DFT results

Si(100)-(2×1) surface with every surface dimer terminated by one H per atom, etch step H2O2(g) → H2O (near the surface, with no covalent bond to it) + O (on the site's own Si and its neighbour Si), with the surface's Si-Si (the named bond) parted (the first reaction of H2O2 near the Si-Si dimer bond of (*Si)2(*SiH)Si(OH)), surface unit cell of 1.18 nm² by r2SCAN+rVV10 (remark: not checked against measurements) -> adsorption energy of the unreacted molecule (negative = exothermic) -0.42 eV, ΔE_rxn (separated reactants → product) -5.80 eV
hydroxylated m-ZrO₂(-111) surface (4.5 bridging OH/nm²), H2 adsorbed on a full inhibitor layer of acetylacetone (enol) (bound by Hacac + OH* → C5H7O2* + H2O; 3.0 per nm²), 1.33 nm² surface unit cell by HSE06-D3(BJ)//r2SCAN+rVV10 (remark: r2SCAN+rVV10 missed its lab check on layers' densities and losses) -> molecular adsorption energy, E(surface + molecule) − E(surface) − E(molecule) -0.04 eV
sinoite (Si₂N₂O), complex of oxygen on the nitrogen site and a silicon-site vacancy, charge 0, spin 1/2, about C1 symmetry, nucleus: O with 2 Si at 1.62 to 1.64 Å, 2.73 Å from the atom with the most spin by PBEsol on HSE06 geometries -> isotropic ¹⁷O hyperfine constant A_iso -16.1 MHz, axial component of the ¹⁷O hyperfine tensor, (A∥ − A_iso)/2 -2.79 MHz, ¹⁷O quadrupole coupling constant -5.25 MHz, net spin within the atom's Voronoi cell 0.018 electrons
(101) surface of α-cristobalite SiO₂ with 4.9 single silanols per nm², after replacing 0.6 OH per nm² with Cl, reaction OH(surface) + HCl(g) → Cl(surface) + H2O(g), surface unit cell of 1.63 nm² by rev-vdW-DF2//r2SCAN+rVV10 (remark: not checked against measurements) -> average reaction energy from zero to this coverage 0.16 eV
a-InGaZnO (In:Ga:Zn = 4:1:1), O atom (bonded to 2 In and 1 Ga; 2.92 Å from the defect) at interstitial H (charge -1; as a hydroxyl; nearest metals Zn at 2.3 Å, Ga at 2.5 Å, In at 2.5 Å, Zn at 2.7 Å and Ga at 2.8 Å) by HSE06 on r2SCAN geometries (remark: such values missed their lab check; a learned potential made the glass; it may ionize in a larger cell; metals trap two of the electrons, and in HSE06 such forms are almost never as stable as charge +1) -> ¹⁷O C_Q 4.89 MHz
V_O near the interface of orthorhombic Hf₀.₅Zr₀.₅O₂ with its (100) face on amorphous SiO₂, d = 5.7 Å from interface 2 into the orthorhombic Hf₀.₅Zr₀.₅O₂ layer, nearest neighbours 2 Hf, 1 Zr by HISS (remark: one site in one model; a metastable level in HSE06; a nearby site is lower; a lower state of another sort isn't counted; the same calculation in HSE06 missed its lab check) -> thermodynamic transition level (+1/0) with respect to the valence band maximum of orthorhombic Hf₀.₅Zr₀.₅O₂ 4.65 eV
gas-phase addition Nb((CH3)3CN)(N(CH3)2)3 + HCl → Nb((CH3)3CNH)(N(CH3)2)3Cl by PW6B95-D3(BJ)//ωB97X-D3(BJ) (remark: not checked against measurements) -> enthalpy change of the reaction at 298 K -122.1 kJ mol⁻¹
an O vacancy in amorphous In-Ga-Zn oxide (In:Ga:Zn = 2:1:1), mean over sites by HSE06 (relaxed in HSE06) + transition-state theory with r2SCAN prefactors (remark: a learned potential made the glass; not checked against measurements) -> lg(k/s⁻¹) of lowest-barrier vacancy hopping at 100 °C in charge state +2 4.5, lg(k/s⁻¹) of lowest-barrier vacancy hopping at 250 °C in charge state +2 6.7, lg(k/s⁻¹) of lowest-barrier vacancy hopping at 400 °C in charge state +2 8.1
slab model of the orthorhombic Pca21 Hf₀.₅Zr₀.₅O₂ (100) surface (free-standing, 6 cation layers), c-axis polarization, alternating hafnium and zirconium planes, HF uptake of 2 per 26 Å² per side by LDA on r2SCAN+rVV10 geometries (remark: not checked against measurements; sensitive to the arrangement of H) -> difference in vacuum energy level, positively poled face minus negatively poled face -0.17 eV
aqueous Si–N bond cleavage by F⁻ at a SiF-NH corner site of the Si₄(NH)₆ cage model of silicon nitride (other corners H-terminated), 3 additional explicit water molecules, 1 M etchant, associative mechanism by ωB97M-V/SMD//B3LYP-D4 (remark: this method missed its lab check) -> electronic energy of the post-reaction complex with respect to the separated reactants -135.6 kJ mol⁻¹
NiSi (space group Pnma), free-standing 1.19 nm diameter [100] nanowire, 48 atoms per repeat, as Ni24Si24, 300 K, current along the wire by r2SCAN (remark: not checked against measurements) -> ballistic conductance 4.34 G₀, ballistic electrical conductance divided by cross-section area 0.301 ×10¹⁵ S/m², specific ballistic conductance (G/A) divided by its bulk value 0.465, electrical conductivity normalized to the bulk value for the same constant relaxation time 0.192
4H-SiC (space group P6₃mc, #186), complex of magnesium replacing silicon and a hydrogen interstitial defect, 4H polytype, charge 0, spin 1/2, on the quasi-cubic site of Si, about C1 symmetry, nucleus: Si with 4 C at 1.86 to 1.91 Å, 1.87 Å from the atom with the most spin by PBEsol on HSE06 geometries (remark: the isotropic part lacks core polarization) -> Si-29 contact hyperfine constant 14.0 MHz, axial component b of the ²⁹Si hyperfine tensor (A∥ = a + 2b) -0.01 MHz
monoclinic HfO2 (space group P21/c), interstitial H next to interstitial N, charge +1, spin 1/2, about C1 symmetry, nucleus: Hf with 7 O at 2.03 to 2.30 Å and 1 N at 2.86 Å, 2.86 Å from the atom with the most spin by HSE06 (remark: this charge is never the stable one; the isotropic part lacks core polarization) -> principal component of A(¹⁷⁷Hf) with the smallest absolute value 12.4 MHz, ¹⁷⁷Hf principal hyperfine coupling constant (middle by magnitude) 12.9 MHz, hafnium-177 hyperfine interaction tensor eigenvalue farthest from zero 17.1 MHz
ZrO₂:Ga (Pca2₁, 6.25% cation-site substitution, 1.56% of O sites vacant for charge balance), (111) layer strained biaxially by -1%, random alloy modelled by a single Zr₃₀Ga₂O₆₃ SQS, no domain walls, long axis as 1 and polarization direction as 3, fluorite taken as the nonpolar reference by PBEsol (remark: not checked against measurements; the polar phase is strongly distorted; functionals disagree widely) -> 33 component of the piezoelectric stress tensor e -1.48 C/m²
a 2-atom Ti cluster on bare α-Al2O3(0001), lowest form found, unreacted with the surface by PBEsol (remark: the same calculation in r2SCAN+rVV10 missed its lab check) -> island binding energy per atom with respect to well-separated adatoms (> 0 if bound) 0.65 eV, reaction energy for cluster(N) → cluster(N−1) + isolated adatom, all adsorbed 1.31 eV, energy per atom above the bulk-metal reference 1.55 eV, average energy per atom needed to remove all atoms of the cluster from the surface to vacuum as free atoms 4.27 eV
TiN (space group Fm-3m, #225), type A step edge (close-packed, square-microfaceted) on the nitrogen-terminated (111) face, single-height step on vicinal (223) with 12.0 Å wide terraces, no reconstruction, PBEsol lowest-energy edge at midpoint chemical potentials, minimum coordination number 3 at N, N-deficient by 0.33 atoms per repeat unit with respect to the bulk and terraces, at the N site with coordination number 5 within 2.53 Å by PBEsol -> atomic shift from the bulk-truncated position perpendicular to the vicinal plane (positive toward the vacuum) -0.12 Å, average bond length change relative to bulk -0.6 %
the aqueous cleavage of the Ge-H bond of Ge(GeH3)2(SiH3)-H (a cluster model of SiGe) by OH⁻, 3 further explicit waters, etchant at 1 mol/L, direct path with no adduct by r2SCAN-D4/SMD//B3LYP-D4 (remark: this method missed its lab check) -> Gibbs free energy of the reactant complex relative to the separated reactants at 25 °C 31.9 kJ mol⁻¹, ΔG(separated reactants → intermediate) at 25 °C, with the bond cleaved and a new substituent on the central atom 112.1 kJ mol⁻¹, relative Gibbs energy of TS2 (hydrogen transfer, 25 °C, separated reactants as zero) 107.6 kJ mol⁻¹, Gibbs energy ΔG of the post-reactive complex relative to the reactants at infinite separation (25 °C) 17.3 kJ mol⁻¹
bare ruthenium(0001), reaction RuO4 → RuO3* + O* at a full inhibitor layer of trimethylamine (bound by NMe3 → C3H8N* + ½ H2; 3.2 per nm²), A = 1.57 nm², P = 10 Pa by transition-state theory on optB88-vdW//r2SCAN+rVV10 (remark: not checked against measurements; from a constrained structure, not a true saddle; with estimated vibrations) -> log10 of the net rate per site in s⁻¹ at 150 °C, ignoring competing reactions 4.1, log10 of the net rate per site in s⁻¹ at 250 °C, ignoring competing reactions 3.6, log10 of the net rate per site in s⁻¹ at 350 °C, ignoring competing reactions 3.1
gallium-doped wurtzite Al₀.₇₅Sc₀.₂₅N (16.7% of cation sites), (0001) epitaxial film, -3% biaxial strain, alloy modeled by one Al₂₈Sc₁₂Ga₈N₄₈ SQS by PBEsol (remark: not checked against measurements) -> unit-cell edge length a 3.135 Å, lattice constant c 5.195 Å
gaseous WO2(OH)(OtBu), name: (tert-butoxo)(hydroxo)dioxotungsten by ωB97M-V//ωB97X-D3(BJ) -> E(cation//cation) − E(cation//neutral) -0.75 eV
a-Si₃N₄ surface at coverages of 4.3 nm⁻² for NH₂ and 4.3 nm⁻² for NH, O atom (bonded to Ru, and to N of the surface) of intact adsorbed RuO4, at a coverage of 0.86/nm² by r2SCAN+rVV10 (remark: one small patch, and a learned potential made the glass; the surface is metastable, as it has a lower form; a bond of the surface opens) -> oxygen–ruthenium bond length 1.91 Å, adsorbate–surface O–N bond length 1.42 Å, height relative to the topmost heavy atom of the surface before adsorption -0.3 Å
NiAl (space group Pm-3m), randomly placed interstitial O atoms, 11.8 per 100 lattice sites by PBEsol -> typical O–O NN distance 2.61 Å, typical dNN(O→Al) 1.80 Å, typical dNN(O→Ni) 1.97 Å, typical Al–Al NN distance 2.79 Å, typical dNN(Al→Ni) 2.38 Å, typical Ni–Ni NN distance 2.66 Å
polar orthorhombic (Pca21) Hf0.5Zr0.5O2 with Sc on 12.5% of the cation sites and compensating vacancies on 3.12% of the O sites, (111) film at 0% biaxial strain, one quasi-random Hf14Zr14Sc4O62 cell, single domain, axis 1 the long one and 3 along the polarization as counted from fluorite by PBEsol (remark: not checked against measurements) -> stiffness tensor element c44 64 GPa, stiffness tensor element c55 56 GPa, stiffness tensor element c66 86 GPa
gaseous TiMe4, name: tetramethyltitanium by ωB97M-V//ωB97X-D3(BJ) (remark: not checked against measurements) -> vertical IP 9.53 eV, AIE (cation rearranges) 7.04 eV, VEA 0.26 eV, EA_ad 0.82 eV, vertical detachment energy of the anion 1.19 eV